mBJ predicts that Mn2SnTiO6 [R3] has a highest spin moment of any atom of 4.586 μ_B. PBE+U predicts that CoZnO2 [P3m1] (remark: not the ground state) has a highest spin moment of any atom of 2.606 μ_B. DFT-PBEsol predicts that CoNi2TeO6 [R3] ([11-20]–[0001] shear strain: +4.5%) has a highest spin moment of any atom of 2.484 μ_B. PBE+U gives Pb3ZnV2O9 [P-3m1] a highest spin moment of any atom of 0.000 μ_B. DFT (r2SCAN) predicts that Cu2MnSiO4 [Pc] has a highest spin moment of any atom of 4.470 μ_B. hybrid DFT (HSE06) predicts that Cr2AlNbTe6 [R3] has a highest spin moment of any atom of 3.209 μ_B. DFT-PBE gives CrFeO3 [R3c] (under biaxial strain of +1% in the (0001) plane) a highest spin moment of any atom of 3.653 μ_B, an E_strain of 1.895 meV atom⁻¹ and an average in-plane normal stress (+ tensile, − compressive) of 3.297 GPa. DFT-PBEsol gives a sheet of CoCrS2Br2 (+1.6% biaxial strain in its plane) a highest spin moment of any atom of 2.772 μ_B, an E_strain of 4.513 meV atom⁻¹ and an avg. in-plane σ2D (tension > 0) of 1.766 N/m. PBE+U gives CuCo5O8 [R-3m] a highest spin moment of any atom of 2.600 μ_B. DFT-PBE predicts that Ta3Ni4B7 [Cmcm] has a highest spin moment of any atom of 0.000 μ_B. DFT-PBEsol gives Ba3IrMn2O9 [R3m] (under biaxial strain of -4.5% in the (0001) plane) a highest spin moment of any atom of 2.150 μ_B, an E_strain of 48.36 meV atom⁻¹ and an average in-plane normal stress (+ tensile, − compressive) of -14.22 GPa. PBE+U predicts that Pb2MnWO6 [R-3m] has a highest spin moment of any atom of 4.600 μ_B.